First-principles data

Within HSE03, the (100) face of tetragonal SnPb₄Te₅ (I4/mmm) (9.1 Å film) is found to have an ionisation energy of 4.74 eV.
Within v2-sregTM, the (110) face of monoclinic Al₃Nb₂ (C2/m) (9.7 Å film) is found to have a work function of 3.72 eV.
A neutral vacancy on the O sublattice (site 1 of 2) in trigonal Zr₂O (P3̄1m) (27-atom cell, Zr-rich) was studied in BEEF-vdW (remark: doubtful: it includes the strain energy of another functional's geometry), where its energy of formation equals 0.14 eV.
AuCu4Mg3Zn (Fmm2) was studied in HSE06, where its V/N equals 15.2 Å³/atom.
A (001) film of AuAgIn (about 9 Å thick, with Ni for the outermost Au) was studied in PBEsol, where its work function equals 4.59 eV.
monoclinic Ag₁₁Sr₃ (C2/m) was studied in HSE06, where its density of electronic states g(E) within roughly 0.4 eV on either side of the Fermi level equals 0.298 states/eV per atom.
Within rVV10, a two-dimensional crystal of monoclinic ScSb₅Se₃Te₆ (Cm) (2 layers) is found to have an energy of cleavage of 0.41 J/m².
Within r2SCAN, the (001) face of tetragonal RuCs₄O₄ (I4/m) (11.8 Å film) (remark: not the ground state) is found to have a largest local spin magnetic moment μ_spin of 1.176 μB.